DFT results

an O vacancy near the interface of monoclinic HfO2(001) on amorphous SiO2, 1.5 Å into the monoclinic HfO2 from interface 1, at a site bonded to 3 Hf / r²SCAN (remark: one site in one model; the same calculation in HSE06 missed its lab check) / CTL (+2/+1) relative to the m-HfO2 VBM: 2.59 eV / CTL (+1/0) relative to the m-HfO2 VBM: 3.27 eV